Simulation summary

Calculations on the reaction O-H* + HfCl4 → O-HfCl3* + HCl (first ligand exchange) on hydroxylated α-Al2O3 substrate, (0001) face, bridging OH site density 15.3 nm⁻² (surface supercell of 1.37 nm²) with r2SCAN+rVV10 yield a TS distance between the H and Cl atoms that become bonded of 1.40 angstrom, a TS distance between the Hf and O atoms that become bonded of 2.07 angstrom, a transition-state interatomic distance of the O–H bond broken in the reaction of 1.51 angstrom, a transition-state interatomic distance of the Hf–Cl bond broken in the reaction of 3.00 angstrom and a minimum possible magnitude of the imaginary frequency at the saddle point of 216 cm-1.
Calculations on the reaction O-H* + O-WCl4* → (O)2WCl3* + HCl (later ligand exchange; following O-H* + WCl5 → O-WCl4* + HCl; the grafted W is bonded to one O and one OH of the surface) on a-SiO2 surface, OH coverage 4.1 nm⁻² (surface supercell of 1.45 nm²) with r2SCAN+rVV10 (remark: one patch of a glass that a learned potential made) yield a TS distance between the H and Cl atoms that become bonded of 1.48 angstrom, a transition-state interatomic distance of the O–H bond broken in the reaction of 1.32 angstrom, a transition-state interatomic distance of the W–Cl bond broken in the reaction of 2.62 angstrom and a minimum possible magnitude of the imaginary frequency at the saddle point of 216 cm-1.
Calculations on the reaction Ge-H* + SiCl4 → Ge-SiCl3* + HCl (ligand exchange on a hydrogen-ended surface) on Ge(100)-2×1 with both atoms of every dimer capped by a single H (surface supercell of 1.28 nm²) with r2SCAN+rVV10 yield a TS distance between the H and Cl atoms that become bonded of 1.92 angstrom, a TS distance between the Si and Ge atoms that become bonded of 2.85 angstrom, a transition-state interatomic distance of the Ge–H bond broken in the reaction of 1.92 angstrom, a transition-state interatomic distance of the Si–Cl bond broken in the reaction of 3.06 angstrom and a minimum possible magnitude of the imaginary frequency at the saddle point of 550 cm-1.
With r2SCAN+rVV10, we obtain for the reaction H(g) + Cl* → HCl(g) (abstraction by a radical) at a surface Si atom on otherwise H-terminated 4H-SiC(11-20) (with an H-terminated C neighbour, 1.07 nm² supercell) a TS distance between the H and Cl atoms that become bonded of 1.53 angstrom, a transition-state interatomic distance of the Si–Cl bond broken in the reaction of 2.39 angstrom and a minimum possible magnitude of the imaginary frequency at the saddle point of 340 cm-1.